Simulation summary

Crystal & Symmetry & Case & Method & Result \\
\hline
Fr2RhF5 & P4/mmm & -2% biaxial strain in the (001) plane & r2SCAN-L & largest spin moment on one atom 0.000 μB \\
paramontroseite VO2 & Pnma & +2% biaxial strain in the (001) plane & HISS & largest spin moment on one atom 0.883 μB; energy relative to the unstrained cell 8.551 meV/atom; mean in-plane stress, positive in tension 6.783 GPa \\
Cd₂CuAs₂O₈ & P1̄ & - & r2SCAN+rVV10 & largest spin moment on one atom 0.695 μB \\
Rb2MnCl4Br2 & I4/mmm & - & HSE & largest spin moment on one atom 3.333 μB \\
scheelite VGdO₄ & - & - & r²SCAN & largest spin moment on one atom 6.943 μB \\
BaNiZnF6 & P312 & - & RS-DDH & largest spin moment on one atom 1.811 μB \\
NiCrF₆ & R3̄ & - & DFT-LDA & largest spin moment on one atom 1.885 μB \\
AuFeF₆ & R3̄ & - & PBE0 & largest spin moment on one atom 4.261 μB \\